DFT results

Task: estimate the SevenNet-l3i5 (machine-learned potential) result for tetragonal KCuF$_{2}$ (P4/mmm, #123).
Answer: G$_{VRH}$ 16.11 GPa, polycrystalline Young's modulus (Hill) 42.97 GPa, elastic stiffness c11 62.03 GPa, elastic stiffness c12 44.53 GPa, elastic stiffness c13 23.91 GPa and elastic stiffness c33 78.10 GPa